DFT results

Within harmonic transition-state theory on r2SCAN+rVV10//rev-vdW-DF2, the reaction Ru(cymene)(tmm)* → Ru(cyclo[C(CH(CH3)2)CHCHC(CH2)CHCH])(tmm)* + H* on Ru(0001) precovered with 7.5 O per nm² (1.59 nm² cell, cymene: p-cymene, tmm: trimethylenemethane) (remark: the same calculation in rev-vdW-DF2 missed its lab check on clean surfaces' barriers; the barrier may be too high, as the path starts above the reactants' lowest state; any barrier to entering the layer is left out; may be too fast, as any rise to the separated fragments isn't counted) is found to have a common logarithm of the reaction probability per surface collision from the gas phase at 300 °C, layer blocking not included of 0.0.
Within harmonic transition-state theory on optB88-vdW//rev-vdW-DF2, MoO₂I₂* dissociation to MoOI₂* + O* on Zn/Mo(110) with 14.3 Zn atoms/nm² (in-plane cell area 1.12 nm²) (remark: the same calculation in rev-vdW-DF2 missed its lab check on clean surfaces' barriers; DFT didn't follow the whole path; may be too fast, as any rise to the separated fragments isn't counted) is found to have a log10 of the probability of reaction per surface impingement from the gas at 300 °C of -0.9.
the reaction Ir(EtCp)(cod)* → Ir(EtCp)* + cod* on Ir(211) precovered with 7.7 O per nm² (1.82 nm² cell, cod: 1,5-cyclooctadiene) was studied in harmonic transition-state theory on rev-vdW-DF2 (remark: this method missed its lab check on clean surfaces' barriers; any barrier to entering the layer is left out; may be too fast, as any rise to the separated fragments isn't counted), where its common logarithm of the reaction probability per surface collision from the gas phase at 300 °C, layer blocking not included equals 0.0.
Within harmonic transition-state theory on rev-vdW-DF2, the reaction CH3CH(CH3)OH* → CH3C(CH3)OH* + H* on Rh(111) precovered with 1.9 (EtCp) per nm² (1.57 nm² cell) (remark: this method missed its lab check on clean surfaces' barriers; any barrier to entering the layer is left out; may be too fast, as any rise to the separated fragments isn't counted) is found to have a common logarithm of the reaction probability per surface collision from the gas phase at 300 °C, layer blocking not included of -3.5.
the reaction ScCp2Cl* → ScCpCl* + (Cp)* on Al/Sc-terminated Al3Sc(111) precovered with 10.3 H per nm² (in-plane cell area 2.03 nm²) was studied in harmonic transition-state theory on RPBE//rev-vdW-DF2 (remark: any barrier to entering the layer is left out; DFT didn't follow the whole path; may be too fast, as any rise to the separated fragments isn't counted), where its common logarithm of the reaction probability per surface collision from the gas phase at 300 °C, layer blocking not included equals -19.3.
Within harmonic transition-state theory on optB88-vdW//rev-vdW-DF2, the reaction Cu(acac)2* → Cu(acac)* + acac* on Al-terminated θ-CuAl₂(001) precovered with 5.5 C₂H₅ per nm² (1.83 nm² cell, acac: acetylacetonate) (remark: the same calculation in rev-vdW-DF2 missed its lab check on clean surfaces' barriers; the surface itself rearranges; the layer rearranges into a higher form than its reference, and a lower one may exist; any barrier to entering the layer is left out; may be too fast, as any rise to the separated fragments isn't counted) is found to have a common logarithm of the reaction probability per surface collision from the gas phase at 300 °C, layer blocking not included of -0.2.